Simulation summary

With DFT (PBEsol), we obtain for strontium disilicide (P-3m1) a density of states within about 0.2 eV of the Fermi level of 0.232 states/eV per atom, a mean Fermi velocity of 6.231 10⁵ m/s, a shear modulus (Hill average) of 35.05 GPa, a Young's modulus (Hill average) of 87.83 GPa, an elastic constant C11 of 130.8 GPa and an elastic constant C12 of 50.13 GPa.

With optB88-vdW, we obtain for a neutral vacancy on the S sublattice in 1T-titanium disulfide (P-3m1) (Ti-rich limit, 27-atom supercell) a defect formation energy of -0.05 eV.